DFT results

We ran hybrid DFT (HSE06) on Zn4TeSe3 (I4mm) (remark: doubtful: it includes the strain energy of another functional's geometry) and found that its mixing enthalpy with respect to P4/nmm ZnTe and P4/nmm ZnSe is 3.115 meV per atom.
When the point defect B_O in anti-ThCr2Si2-type La2BiO2 (sublattice concentration 1/10) is calculated with DFT (r2SCAN), the mean density of states in a window of roughly ±0.4 eV centred on EF is 0.211 states/eV per atom.
We ran SevenNet-l3i5 (machine-learned potential) on the Y-Pd-Al compound Y3Pd2Al (P4/mmm, tetragonal) and found that its lowest optical-branch frequency at the BZ center (negative for an imaginary mode) is 41.35 cm-1.
We ran hybrid DFT (HSE06) on the (001) surface of Mg-Sc-Zn compound MgScZn3 (Cmcm, orthorhombic) (film thickness 8.7 Å) and found that its electron work function is 4.22 eV.